First-principles data

crystal  space group  case  method  remark  γ_surf [J/m2]  experiment
rhombohedral V₂Mn₂C₃(101̄4) surface  R3̄m, no. 166  -  DFT (PBEsol)  -  2.2  -
tetragonal Mn₂TeCl₂(001) surface  I4̄m2, no. 119  -  r²SCAN+rVV10  -  0.1  -
Cr4Pd  I4/m  (210) surface  r²SCAN+rVV10  -  2.3  -
Sc3PtZn2  P-3m1  (10-11) surface  r2SCAN meta-GGA  -  1.4  -
CdTe  P42/mnm  (110) surface  r²SCAN+rVV10  perhaps lowered by a distortion  0.3  -
monoclinic AsSeS(111) surface  C2/m, no. 12  -  r²SCAN+rVV10  perhaps lowered by a distortion  0.1  -
Cd3SeS2  Cmc21  (310) surface  r²SCAN+rVV10  -  0.5  -
cubic LiMn₂In(111) surface  F4̄3m, no. 216  -  r2SCAN meta-GGA  -  1.2  -
YPtSn  Pnma  (010) surface  r2SCAN meta-GGA  -  1.2  -
LiTlBr4  I-4  (213) surface  r²SCAN+rVV10  -  0.2  -
cubic silica(111) surface  I4̄3m, no. 217  -  r²SCAN+rVV10  may be polar  1.2  SiO2 (amorphous): mean surface energy = 0.259 J/m² (296 K, surface enthalpy, dried precipitated silica gel, heat of solution calorimetry)
cubic Ca₃InSbTe₃(210) surface  Pm3̄m, no. 221  -  r²SCAN+rVV10  -  0.6  -